Computed values

DFT-PBEsol gives N at the Σ5 (001) twist grain boundary in fcc Ir (one solute atom per 0.74 nm²) (remark: the same calculation in r2SCAN missed its lab check) a ΔE_seg for the lowest-energy segregation site, bulk Ir interstitial reference (negative = attractive) of -1.70 eV.